Simulation summary

HgSO4 (mercuric sulfate) [Pmn2_1], (100) surface plane, 6.6 Å slab by DFT (r2SCAN) -> electron affinity 5.7 eV
ZrTiO4 (zirconium titanate) [P2/c], (001) surface plane, 10.2 Å slab by DFT-LDA -> electron affinity 3.9 eV
LuGaO3 (001) [C2/m], 17.9 Å slab by hybrid DFT (HSE06) -> electron affinity 4.1 eV
BiSb5Te9 [Cm], 2D sheet, layer number N = 1 by rev-vdW-DF2 -> electron affinity 4.5 eV
CdSn2O3 (100) [C2/m], 13.7 Å slab by vdW-DF-C09 -> electron affinity 2.9 eV
cubic tin telluride (001), 12.6 Å slab by DFT (r2SCAN) (remark: doubtful: the k-points may have missed a band edge, or a crossing of bands) -> electron affinity 3.5 eV; vs experiment: SnTe (Fm-3m): electron affinity = 4.2 eV (8e+20 carriers per cm³, from Al-Al2O3-SnTe junction, tunnelling)
hexagonal cesium magnesium chloride (11-20) [P6_3/mmc], 11.2 Å slab by DFT (PBEsol) -> electron affinity 1.7 eV
Ga2NP (11-20) [P3m1], 3.5 Å slab by DFT (PBEsol) -> electron affinity 3.3 eV
ScAlN2 (11-20) [R3m], 4.8 Å slab by DFT-LDA -> electron affinity 3.0 eV
In2GaAlN4 (11-20) [P3m1], 5.1 Å slab by DFT (PBE) -> electron affinity 4.6 eV
SnGeSe2, 2D sheet by PBE0@PBE -> electron affinity 3.5 eV
Sn2SeTe (11-20) [R-3m], 8.6 Å slab by DFT (PBE) -> electron affinity 3.9 eV
Hg2SSe (11-20) [P3m1], 4.3 Å slab by DFT (PBEsol) -> electron affinity 4.1 eV
chalcopyrite zinc germanium arsenide (110) [I-42d], 4.0 Å slab by DFT-LDA -> electron affinity 4.6 eV; vs experiment: ZnGeAs2 (chalcopyrite, I-42d): electron affinity = 4.2 eV
α-cristobalite SiO2 [P41212], (100) surface, 10.1 Å film by hybrid DFT (HSE06) -> electron affinity 4.2 eV; vs experiment: SiO2 (amorphous): electron affinity = 0.9 eV (298 K)
MgCdZn2S4 (010) [Cm], 3.9 Å slab by hybrid DFT (HSE06) -> electron affinity 3.0 eV